{"formula": "rhombohedral LaAlO3", "sg": "R-3c", "case": "Sn on La's site", "xc": "DD-RSH-CAM", "dNN(Sn–O) at q = +1 [angstrom]": 2.10, "distance of the Sn atom from the lattice site, charge +1 [angstrom]": 0.58, "dNN(Sn–O) at q = -1 [angstrom]": 2.56, "distance of the Sn atom from the lattice site, charge -1 [angstrom]": 0.03}
{"formula": "ferroelectric LiNbO3", "sg": "R3c", "case": "Sn on Nb's site", "xc": "hybrid DFT (HSE06)", "dNN(Sn–O) at q = +3 [angstrom]": 1.92, "distance of the Sn atom from the lattice site, charge +3 [angstrom]": 0.32, "dNN(Sn–O) at q = -1 [angstrom]": 2.01, "distance of the Sn atom from the lattice site, charge -1 [angstrom]": 0.08}
{"formula": "PZT 50/50", "sg": "R3m, No. 160", "case": "Sn substitutional on Ti (Sn_Ti)", "xc": "DFT (r2SCAN)", "dNN(Sn–O) at q = +1 [angstrom]": 2.03, "distance of the Sn atom from the lattice site, charge +1 [angstrom]": 0.10, "dNN(Sn–O) at q = 0 [angstrom]": 2.02, "distance of the Sn atom from the lattice site, charge 0 [angstrom]": 0.08}
{"formula": "alpha-gallium oxide", "case": "Sn substitutional on Ga (Sn_Ga)", "xc": "DD-RSH-CAM", "dNN(Sn–O) at q = +1 [angstrom]": 1.99, "distance of the Sn atom from the lattice site, charge +1 [angstrom]": 0.02}
{"formula": "monoclinic zirconia", "case": "Sn substitutional on Zr (Sn_Zr)", "xc": "hybrid DFT (HSE06)", "remark": "this charge state isn't settled", "dNN(Sn–O) at q = +2 [angstrom]": 2.02, "distance of the Sn atom from the lattice site, charge +2 [angstrom]": 0.24, "dNN(Sn–O) at q = 0 [angstrom]": 2.04, "distance of the Sn atom from the lattice site, charge 0 [angstrom]": 0.06, "dNN(Sn–O) at q = -2 [angstrom]": 2.15, "distance of the Sn atom from the lattice site, charge -2 [angstrom]": 0.13}
{"formula": "LiNbO3-type lithium tantalate", "case": "Sn substitutional on Li (Sn_Li)", "xc": "DD-RSH-CAM", "remark": "this charge state isn't settled", "dNN(Sn–O) at q = +3 [angstrom]": 2.01, "distance of the Sn atom from the lattice site, charge +3 [angstrom]": 0.10, "dNN(Sn–O) at q = +1 [angstrom]": 2.27, "distance of the Sn atom from the lattice site, charge +1 [angstrom]": 0.30}